Computed values

When the NbBiO$_{4}$(001) surface (I4$_{1}$/a) (slab thickness = 8.4 Å) is calculated with hybrid DFT (HSE06), the ionization energy is 7.89 eV.
We ran DFT (r2SCAN) on the (11-20) surface of Pb4SSe2Te (R3m) (8.7 Å film) and found that its ionization energy is 4.82 eV.
When the TlOsO$_{3}$(11$\bar{2}$0) surface (R$\bar{3}$) (slab thickness = 8.2 Å) is calculated with HISS, the ionization energy is 5.03 eV.
We ran AM05 on the NbRbS$_{3}$(110) surface (Cmc2$_{1}$) (slab thickness = 12.2 Å) and found that its ionization energy is 4.35 eV.